Calculated properties

We ran PET-MAD-S 1.6 (machine-learned potential) on V₂Al in Cmcm, #63 (ε_biax = +3% in the (010) plane) and found that its lowest zone-center optical phonon frequency (negative if imaginary) is 139.5 cm^-1.